DFT results

* amorphous In-Ga-Zn oxide (In:Ga:Zn = 10:1:1), O atom (bonded to 3 In and 1 Ga; 3.15 Å from the defect) at interstitial H (charge -1; as a hydroxyl; nearest metals In at 2.6 Å, In at 2.6 Å, In at 2.8 Å, In at 2.9 Å and Zn at 2.9 Å): r2SCAN (remark: not checked against measurements; a learned potential made the glass; metals trap two of the electrons, and in HSE06 such forms are almost never as stable as charge +1; includes a lasting rearrangement of the glass; without the cell's charged background, about 0.2 eV higher per unit of positive charge; with the core hole its sign may differ) initial-state O 1s binding-energy shift (relative to its element's mean in the defect-free film) 0.21 eV, initial-state O 1s binding-energy shift (relative to the same atom without the defect) -0.05 eV
* amorphous indium gallium zinc oxide with an atomic ratio of In:Ga:Zn = 1:4:1, Ga atom (bonded to 4 O at 1.83 to 1.91 Å) (the 2nd highest in coupling of 3 such), melt-quench model no. 8, without defects: HSE06 on r²SCAN geometries (remark: such values missed their lab check; a learned potential made the glass) quadrupole coupling C_Q of ⁷¹Ga 11.3 MHz
* AlRu (Pm3̄m, No. 221), adsorbed O* on the (110) facet, O at the step of unreconstructed vicinal (5 4 1̄) (terraces 10.9 Å, step line [11̄1]), step coverage one O every 10.3 Å, coordination 1 Al (terrace) + 1 Ru (terrace) + 1 Ru (step edge): PBEsol height above the unrelaxed step edge 1.02 Å, offset from the unrelaxed step edge towards the lower terrace -1.70 Å, shortest O-Al distance 1.80 Å
* wurtzite GaN (P63mc), Nb on Ga's site, in its lowest form at each charge: HSE06 (remark: not checked against measurements) lowest principal value of the elastic dipole (positive if it expands the crystal) (charge 0) 4.7 eV, middle principal value of the elastic dipole (positive if it expands the crystal) (charge 0) 10.3 eV, highest principal value of the elastic dipole (positive if it expands the crystal) (charge 0) 10.3 eV
* Ag (Fm-3m), interstitial N next to a vacancy of Ag: r2SCAN relaxation volume (216-site supercell) 2.5 Å³, distance from the defect atom to the nearest Ag atom 2.17 Å, distance from the N defect atom to the center of the vacant site 1.84 Å, Bader charge of the N defect atom -0.98 e
* a single Zr adatom on W(110): PBEsol (remark: the same calculation in r2SCAN+rVV10 missed its lab check on barriers) hopping diffusion barrier in the easiest direction 0.446 eV
* Q³ α-cristobalite SiO₂(101) surface (4.9 SiOH nm⁻²), band of the antisymmetric B-O stretch of OH bonded to B (one mode per cell) at the reacting site before the step B-O-H* + Hf(NMe2)4 → B-O-Hf(NMe2)3* + HNMe2 (earlier: BCl3 binds at O-H and loses Cl as HCl, then H2O replaces the grafted group's Cl with OH, releasing HCl (twice)), A_cell = 1.6 nm²: PBEsol (remark: not checked against measurements; rough, from few k-points) infrared intensity (per cell, summed over both in-plane directions) 480 km/mol
* OH adsorbed on Mo(321) precovered with 3.6 N(CH3)2 per nm², 1.11 nm² cell: optB88-vdW//rev-vdW-DF2 (remark: the same calculation in rev-vdW-DF2 missed its lab check on clean surfaces) formation energy (against H2O(g) and H2(g)) -1.55 eV, change in adsorption energy from the clean surface (positive if weaker) 0.31 eV